Calculated properties

Compound & Space group & Theory & Theoretical band gap [eV] \\
\hline
hexagonal Ni$_2$In & P6$_3$/mmc & SCAN & 0.0 \\